chalcopyrite copper gallium selenide (#122), +2.25% biaxial strain in the (110) plane, other dimensions held by r²SCAN+D3(BJ) → E_strain 11.05 meV atom⁻¹, average in-plane stress (σ_xx + σ_yy)/2 (tensile > 0) 3.488 GPa
NiIr2 (#164) by r²SCAN → Debye temperature derived from elastic moduli 433.8 K